Computed values

ZrTi₂B₂C (No. 65), compare: mixture
functional: BEEF-vdW against the same mixture
ΔE vs. competing-phase mixture (BEEF-vdW): 35 meV per atom

Na₂PdP (No. 160)
functional: PBEsol, from the elastic constants
vL (polycrystal): 4.11 km s⁻¹
S-wave velocity VS of the polycrystalline aggregate: 2.39 km s⁻¹
Debye temperature (TD) derived from the elastic tensor: 278 K